{"compound": "wurtzite Si₀.₅Ge₀.₅(11-20) surface", "system": "7.9 Å thick hydrogen-passivated film", "method": "rev-vdW-DF2", "ionisation energy [eV]": 4.96}
{"compound": "Ga₄SbAs₂P", "space_group": "P-42m", "method": "LDA", "formation energy per atom [eV atom⁻¹]": -0.27}
{"compound": "γ-TeO₂(010) surface", "system": "5.1 Å slab", "method": "HSE06@PBE", "ionisation energy [eV]": 6.90}
{"compound": "GaAl2P3", "space_group": "P1", "system": "In substituting for Al (site 2 of 4), 1 in 8", "method": "GGA-PBE", "unit-cell parameter a [Å]": 3.911, "lattice parameter b [Å]": 6.430, "unit cell dimension c [Å]": 10.34, "average distance from the dopant site to its 4 nearest neighbors [Å]": 2.529, "volumetric strain based on volume per atom [%]": 1.977}
{"compound": "AgAuNi₂(010) surface", "space_group": "C2/m", "system": "6.9 Å slab", "method": "GGA-PBE", "WF [eV]": 4.64}
{"compound": "SnPbGe2Se4", "space_group": "Pm", "method": "rVV10", "V/N [Å³ per atom]": 27.3}
{"compound": "AlSc₅N₆", "space_group": "C2/m", "method": "PW91", "remark": "doubtful: it includes the strain energy of another functional's geometry", "formation energy per atom [eV atom⁻¹]": -1.80}
{"compound": "ZnCd₃S₃Se", "space_group": "Ima2", "system": "neutral S_Se defect, 32 atoms per supercell, pure elements as reference", "method": "MACE-MPA-0 (machine-learned potential)", "formation energy [eV]": -0.09}
{"compound": "ZnHgCdTe₃(010) surface", "space_group": "Imm2", "system": "9.2 Å slab", "method": "HSE06@PBE", "ionisation energy [eV]": 5.56}
{"compound": "MoNb₂Si₆", "space_group": "C222", "system": "neutral V_Nb defect, 36 atoms per supercell, pure elements as reference", "method": "GGA-PBEsol", "formation energy [eV]": 3.69}
{"compound": "In2GaP3", "space_group": "P3m1", "system": "(11-20) surface, 4.1 Å film", "method": "r²SCAN", "surface energy σ [J/m2]": 0.58}
{"compound": "WTa", "system": "slab model of the (100) surface, thickness ≈ 8 Å, Ti substituted for the outermost Ta", "method": "GGA-PBEsol", "WF [eV]": 3.83}